{"formula": "P-6m2 TaN(10-11) on P21/c Pb2O3(100)", "xc": "r²SCAN+rVV10", "shortest distance across [Å]": 1.94, "interface dipole [eV]": -0.08}